Compound  Case  Theory  Elastic strain energy [meV per atom]  avg. in-plane σ_2D (tension > 0) [N/m]
Nb1 S8 Sb2 Ta1  two-dimensional crystal, +1% biaxial strain in its plane  PET-OMAD-S (machine-learned potential)  1.800  0.737